formula, symmetry, theory, shear elastic modulus [GPa], Young's modulus E [GPa]
KNaSb2S4, C2, r²SCAN+rVV10, 11, 29